First-principles data

Co5Ge (space group P-3m1, trigonal) | MACE-MPA-0 (machine-learned potential) | lowest optical phonon at the zone centre (negative if imaginary) 65.65 cm⁻¹
NbP (space group Pnma, orthorhombic) | hybrid DFT (HSE06) | volume 14.9 Å³ per atom
Ca2Ag7AuP4 (space group Pm, monoclinic), biaxial ε∥ = -2.4%, (001) plane | DFT (LDA) | density of states within about 0.4 eV of the Fermi level 0.197 states/eV per atom
CdGeTeO6 (space group P312, trigonal) | hybrid DFT (HSE06) | volume 12.0 Å³ per atom
RuBi2 (space group Fm-3m, cubic) | PET-OMat-S (machine-learned potential) | formation energy 0.27 eV per atom
HfZr2Mn3 (space group P-3m1, trigonal), ISPIN = 1 | MS0 | volume 15.7 Å³ per atom
Zn2SSe (space group Cm, monoclinic), ordered Cm structure with 61% unlike-atom pairs | DFT-PBEsol | formation energy -0.74 eV per atom
Ni9ZnBi2 (space group P4/mmm, tetragonal) | DFT (r2SCAN) | net magnetic moment 0.08 μB per atom
CsGeN (space group P4/nmm, tetragonal) | DFT (LDA) | volume 29.1 Å³ per atom
TaCo2Ni (space group I-4m2, tetragonal), sheared by +4.5% between the [100] and [001] axes | SOGGA | net magnetic moment 0.40 μB per atom
InGaPAs (space group Cm, monoclinic), under uniaxial strain of +3% in the [001] direction | DFT (r2SCAN) | energy relative to the unstrained cell 6.693 meV/atom | uniaxial stress, positive in tension 2.978 GPa
RbTlZn2P2 (space group P-3m1) | hybrid DFT (HSE06) | calculated band gap 1.10 eV
Ni6In2Sn4BiSb (space group P1) | PBEsol+DMFT | calculated band gap 0.00 eV
LuNbO4 (space group I41/amd, tetragonal) | hybrid DFT (HSE06) | formation energy -3.21 eV per atom
Sr5N2Se2 (space group C2/m, monoclinic) | MGGAC | hole mass (harmonic mean over directions) 1.893 m_e
W2Ti2STe7 (space group P3m1, trigonal) | rev-vdW-DF2 | volume 25.1 Å³ per atom
Ca4H6BrCl (space group C2/m, monoclinic), +3% strain along the [010] axis, no transverse cell relaxation | MS0 | calculated band gap 2.55 eV
Rb2CuNiCl6 (space group P-3m1, trigonal) | mBEEF | density of states within about 0.2 eV of the Fermi level 0.487 states/eV per atom | spin polarisation near the Fermi level -100 % | largest spin moment on one atom 1.596 μB
HfZr6In (space group Amm2, orthorhombic) | hybrid DFT (HSE06) | density of states within about 0.4 eV of the Fermi level 0.933 states/eV per atom
BaBi2O4 (space group Fd-3m), on the lattice of BaLu2O4 | LAK | calculated band gap 1.70 eV
HgAl8 (space group I4/mmm, tetragonal) | DFT (r2SCAN) | volume 16.7 Å³ per atom
RuIrCo6 (space group Pmm2, orthorhombic) | DFT-PBEsol | volume 11.4 Å³ per atom
YRu3AlSn (space group P6/mmm) | LDA (VWN) | density of states within about 0.4 eV of the Fermi level 1.116 states/eV per atom
HfPtGe (space group P-62m, hexagonal) | DFT-PBEsol (remark: without LO-TO splitting) | highest zone-center phonon frequency 252 cm⁻¹